Q: What does r2SCAN+DMFT at 600 K with J = 0.6 eV and a fixed double counting, paramagnetic give for TaMoMn3Si [P63mc] (j: 0.6, double counting: fixed, bands: r2scan, kelvin: 600)?
A: The energy gap from paramagnetic DMFT is 0.0 eV, the maximum persistent local magnetic moment along one axis in the paramagnetic state (DMFT) is 0.62 Bohr magnetons and the largest DMFT instantaneous on-site magnetic moment (z component) is 1.94 Bohr magnetons.

Task: estimate the PBEsol+DMFT at 600 K with a fixed double counting, paramagnetic result for La8MgCo6 [R-3] (double counting: fixed, kelvin: 600).
Answer: energy gap from paramagnetic DMFT 0.0 eV, DMFT mass enhancement 1/Z 1.20, DMFT electronic specific heat coefficient per formula unit 46.4 mJ/(mol K²), maximum persistent local magnetic moment along one axis in the paramagnetic state (DMFT) 0.20 Bohr magnetons and largest DMFT instantaneous on-site magnetic moment (z component) 1.45 Bohr magnetons